{"compound": "Y7FeBr12", "space_group": "P-1", "method": "r²SCAN+rVV10 shifted to the HSE06 gap", "refractive index (589 nm, 23° from c)": 2.33, "n (λ = 589 nm, E at 44° to a)": 2.48, "real part of the refractive index at 589 nm with the electric field 19° off the b axis": 2.70}
{"compound": "RbKMnCl₄", "space_group": "P2₁/m", "method": "r²SCAN+U+rVV10 shifted to the HSE06 gap", "real part of the refractive index for E ∥ b at 589 nm": 1.62, "index of refraction at 589 nm approximately perpendicular to the bc-plane": 1.64, "refractive index (589 nm, 6° from c)": 1.64}
{"compound": "Na₆PtAs₂", "space_group": "R3̄m", "method": "r²SCAN shifted to the HSE06 gap", "n(E ⊥ c) at 589 nm": 2.91, "refractive index at 589 nm for light polarized along c": 3.61}
{"compound": "RbLiB₂Br₈", "space_group": "R3̄", "method": "r²SCAN+rVV10 shifted to the HSE06 gap", "n(E ⊥ c) at 589 nm": 1.87, "refractive index at 589 nm for light polarized along c": 1.86}
{"compound": "Ca₃P₄", "space_group": "Fdd2", "method": "r²SCAN shifted to the HSE06 gap", "refractive index n_a at 589 nm": 4.37, "real part of the refractive index for E ∥ b at 589 nm": 3.50, "refractive index at 589 nm for light polarized along c": 4.09}
{"compound": "Y₂MgHfO₆", "space_group": "R3", "method": "r²SCAN shifted to the HSE06 gap", "n(E ⊥ c) at 589 nm": 1.97, "refractive index at 589 nm for light polarized along c": 1.92}
{"compound": "MgFe₂Br₈", "space_group": "C2/m", "method": "r²SCAN+U+rVV10 shifted to the HSE06 gap", "real part of the refractive index for E ∥ b at 589 nm": 1.99, "refractive index (589 nm, 11° from c)": 2.13, "n (λ = 589 nm, E at 14° to a)": 2.23}
{"compound": "Co2V2O7", "space_group": "P21/c", "method": "r²SCAN+U shifted to the HSE06 gap", "n (λ = 589 nm, E at 38° to a)": 2.27, "refractive index (589 nm, 49° from c)": 2.37, "real part of the refractive index for E ∥ b at 589 nm": 2.39}